First-principles data

When the reaction AlBr* + F* + HBr(g) → AlBr2* + HF(g) at a top Al atom (originally bonded to 6 F) on α-AlF3(01-12) at its sixfold site (1.92 nm² cell) is calculated with RPBE//r2SCAN+rVV10 (remark: not checked against measurements; a state may be metastable), the reaction energy of ligand uptake is 1.23 eV.